Computed values

MACE-MPA-0 (machine-learned potential) gives a neutral Se vacancy in CuInSe2 in P-4m2 (32-atom cell, from the pure elements) a formation energy of 2.0 eV.
LAK predicts that monoclinic MgCd4HgSeS5 in Cm, no. 8 (remark: doubtful: it includes the strain energy of another functional's geometry) has a formation energy of -0.9 eV atom⁻¹.
GGA-PBEsol gives the (111) surface plane of L12 Pd3Fe (8.8 Å thick) a total magnetic moment per atom of 1.1 μB/atom.
As measured, IrO2 (tetragonal, P42/mnm) has a formation enthalpy of -249.4 kJ/mol, or -0.8616 eV/atom (298 K). r²SCAN predicts that cubic iridium oxide (IrO2) in Pa-3, no. 205 (remark: doubtful: it includes the strain energy of another functional's geometry) has a formation energy of -0.9 eV atom⁻¹.
GGA-PBE gives the (11-20) surface plane of trigonal ordered Ga0.5Al0.5P in P3m1, no. 156 (9.7 Å thick) a surface energy per unit area of 0.7 J/m².
DFT-LDA predicts that a N_{O} center in rutile tin dioxide (1/32 substitution) has a net spin magnetization integrated over the cell of 1 Bohr magnetons and a maximum atom-resolved spin moment of 0.750 Bohr magnetons.
GFN1-xTB (tight binding) gives tetragonal ordered Si0.5Sn0.25Ge0.25 in P-4m2, no. 115 a maximum phonon frequency at Γ (simulation cell) of 352.5 cm-1 and an alloy formation enthalpy from the F-43m parent compounds SiGe and SiSn of -130.0 meV atom⁻¹.
PET-OMAD-S (machine-learned potential) gives tetragonal Ti2ZrCN2 in I4/mmm, no. 139 a V/N of 10 Å^3/atom.
DFT-LDA gives monoclinic ordered Y2Hf0.5Zr0.5SiO7 in Cm, no. 8 an alloy formation enthalpy from the Cm parent compounds Y2HfSiO7 and Y2ZrSiO7 of 0.118 meV atom⁻¹.
DFT-LDA predicts that trigonal TiMoSe2Te2 in P3m1, no. 156 has a density of states within about 0.4 eV of the Fermi energy of 0.447 states/eV per atom.
In experiments on Sb2Se3 (Pnma), a = 11.68 Å (300 K, on the paper's own axes). PBE+D3(BJ) gives Sb2Se3 in Pnma a lattice parameter a of 11.66 Å, a b-axis length of 3.986 Å and a unit-cell parameter c of 11.32 Å.
DFT-LDA gives orthorhombic MgAg2 in Immm, no. 71 (remark: without LO-TO splitting) a maximum zone-center phonon frequency (no LO-TO splitting) of 238 cm-1.
GGA-PBE gives orthorhombic ordered Hf0.75Zr0.25O2 in Immm, no. 71 a total (electronic + ionic) dielectric constant of 31.
GGA-PBE gives the (11-20) surface plane of rhombohedral ordered AlP0.2As0.8 in R3m, no. 160 (4.0 Å thick) an EA of 3.7 eV.
r²SCAN predicts that Pt3Ni4Ge3Si in P3m1 (remark: doubtful) has a unit-cell parameter c of 11.88 Å.
GGA-PBEsol predicts that orthorhombic CoCuSi2 in Pmn21, no. 31 (remark: doubtful: it includes the strain energy of another functional's geometry) has a formation energy of -0.3 eV atom⁻¹.